Compound & Space group & System & Functional & Remark & Result \\
\hline
hexagonal close-packed niobium metal & - & - & HSE06 hybrid DFT & - & DOS near E$_F$ (about ±0.2 eV) 1.042 states/eV per atom; mean Fermi velocity ⟨v$_F$⟩ 6.253 10⁵ m/s \\
Pt5CuP & P4/mmm & - & BEEF-vdW & - & DOS near E$_F$ (about ±0.2 eV) 0.810 states/eV per atom \\
gallium & Pm-3n & - & rMS-RPBEl & doubtful: differences from other cells or methods may come from unequal k-meshes, smearings or other settings & DOS near E$_F$ (about ±0.2 eV) 0.370 states/eV per atom \\
ordered Ta$_{0.75}$Nb$_{0.25}$Mo & P4/mmm & - & r2SCAN meta-GGA & - & DOS near E$_F$ (about ±0.2 eV) 0.657 states/eV per atom \\
Mo2Ir3Co3 & Pm & - & DFT (PBEsol) & - & DOS near E$_F$ (about ±0.2 eV) 0.818 states/eV per atom; spin polarization around the Fermi energy 6.56 %; maximum spin magnetic moment on a single atom 0.597 μ_B \\
SnCu$_2$Pd$_2$ & C2/m & - & rev-vdW-DF2 & - & DOS near E$_F$ (about ±0.2 eV) 0.392 states/eV per atom \\
Ga$_2$AgCuW$_4$ & Pm & +3% isotropic strain within the (001) plane & optPBE-vdW & - & DOS near E$_F$ (about ±0.2 eV) 0.426 states/eV per atom \\
Nb$_3$ScC$_2$P$_2$ & P3m1 & - & vdW-DF3-opt1 & - & DOS near E$_F$ (about ±0.2 eV) 0.235 states/eV per atom \\
delta-Al$_3$Ni$_2$ & P-3m1 & - & WC & - & DOS near E$_F$ (about ±0.2 eV) 0.260 states/eV per atom \\
V2Cu & Fmmm & +2.4% biaxial strain in the (001) plane, other dimensions held & TPSS & doubtful: the k-mesh, or the interpolation on it, may be too coarse & DOS near E$_F$ (about ±0.2 eV) 0.887 states/eV per atom \\
Sn$_2$ZnNiU$_2$ & P-6m2 & +2% isotropic strain within the (0001) plane & HSE06 hybrid DFT & - & DOS near E$_F$ (about ±0.2 eV) 0.595 states/eV per atom; spin polarization around the Fermi energy 19.48 % \\
Ga$_2$Al$_4$IrCe & P4/mmm & applied [110]–[001] shear of +4.5% & r²SCAN+SOC & - & DOS near E$_F$ (about ±0.2 eV) 0.841 states/eV per atom \\
SnZnTa$_4$C$_2$ & P-6m2 & - & DFT (PBEsol) & - & DOS near E$_F$ (about ±0.2 eV) 0.499 states/eV per atom \\
Ga$_2$Ru$_3$B$_2$ & Cmmm & - & DFT (PBEsol) & - & DOS near E$_F$ (about ±0.2 eV) 0.446 states/eV per atom; Voigt–Reuss–Hill shear modulus 61.85 GPa; Young's modulus (Voigt–Reuss–Hill average) 171.2 GPa; polycrystalline Poisson's ratio ν (Hill average) 0.384; polycrystalline longitudinal sound velocity 5.782 km/s; transverse sound velocity v$_t$ of the polycrystalline aggregate 2.509 km/s \\
SnGe4 & R-3m & - & TASK & - & DOS near E$_F$ (about ±0.2 eV) 0.076 states/eV per atom \\
1T-titanium ditelluride & - & - & LDA (VWN) & - & DOS near E$_F$ (about ±0.2 eV) 0.515 states/eV per atom; mean Fermi velocity ⟨v$_F$⟩ 3.978 10⁵ m/s \\